DFT results

Within r2SCAN+rVV10, a neutral Se atom on As's site in bare GaAs(001)-β2(2×4) (slab model with a 2.55 nm² lateral cell) (remark: this method missed its lab check; includes a rearrangement of the surface; the reference has a trapped carrier, so it depends on that one's depth) is found to have a segregation energy from the seventh atomic layer to the third atomic layer (a fourfold site) (negative if favourable) of -0.37 eV and a segregation energy from the seventh atomic layer to the third atomic layer (a threefold site next to one anion) (negative if favourable) of -0.98 eV.